Simulation summary

- gaseous SbCl2(NHtBu)⁺, doublet, cation of: (tert-butylamido)dichloroantimony: ωB97X-D3(BJ) (remark: the ion is at best metastable) Hirshfeld spin population on the NHC(CH3)3 ligand 0.94